{"compound": "Rh(C2H4)2(C5H7O2) on O-precovered Rh(211) (7.9 O per nm²)", "system": "1.78 nm² cell, acac: acetylacetonate", "method": "RPBE//rev-vdW-DF2", "remark": "the same calculation in rev-vdW-DF2 missed its lab check on clean surfaces; the surface itself rearranges", "adsorption energy (negative if bound) [eV]": 0.33}